crystal, symmetry, method, remark, compression modulus [GPa]
rhombohedral K4CdP2, "R-3m, no. 166", PBEsol, -, 18
tetragonal MgScGa2, "P4/mmm, no. 123", HISS, -, 75
Ta2V, I4/mmm, r2SCAN, -, 198
tetragonal MgScHf2N, "P4/mmm, no. 123", PBEsol, -, 129
trigonal PbMn2O6, "P-31m, no. 162", PBEsol, not the ground state, 111
trigonal GaAl5P5Sb, "P3m1, no. 156", PET-OMat-S (machine-learned potential), -, 72
rhombohedral CdSiS3, "R-3, no. 148", rVV10, -, 73
rhombohedral BaMgAu2, "R-3m, no. 166", PET-OMat-S (machine-learned potential), -, 42
rhombohedral Ag3Au3O4, "R-3m, no. 166", PBEsol, -, 60
hexagonal TiMo2AlC2, "P6_3/mmc, no. 194", PBEsol, -, 234
tetragonal LaY2In3, "P4/mmm, no. 123", HSE06, -, 58
triclinic PbTiSe3, "P-1, no. 2", PBEsol, -, 36
orthorhombic YCu4Ga, "Cmmm, no. 65", PBEsol, -, 124
ScYTa2O8, P2, PBEsol, -, 133
monoclinic KAgAu2Se2, "C2/m, no. 12", PBEsol, -, 17
HfZrCB, P4/mmm, PET-OMAD-S (machine-learned potential), -, 187
cubic V7Ru, "Im-3m, no. 229", PBEsol, -, 220
V3W5, Im-3m, r2SCAN, -, 275
trigonal Ba3Mg2Cu2As4, "P-3m1, no. 164", PBEsol, -, 54
CdSc2O4, Fd-3m, PBEsol, -, 153
tetragonal BeZnGeTe4, "I-4, no. 82", PBEsol, -, 39
orthorhombic Na2H4O2BrI, "Pmm2, no. 25", PBEsol, -, 18
tetragonal LaY3Fe4C4, "I4mm, no. 107", r2SCAN, -, 96
monoclinic Sr2PdPtBi2, "Pc, no. 7", HSE06, -, 58
tetragonal CoFePt2, "I-4m2, no. 119", PBEsol, not the ground state, 253
tetragonal TaMoNb4W6, "I4/mmm, no. 139", PBEsol, -, 261
tetragonal Sr2BaAl, "P4mm, no. 99", vdW-DF, -, 19
tetragonal SrSiN2, "I-42d, no. 122", r2SCAN, -, 146
tetragonal RuNi5Sn2, "I4/mmm, no. 139", PBEsol, -, 195
TaRu2Si, P4/mmm, LDA, -, 292
TlCoF6, R-3, PET-OMat-S (machine-learned potential), -, 24
rhombohedral SrNiCuGa, "R3m, no. 160", PET-OMat-S (machine-learned potential), -, 59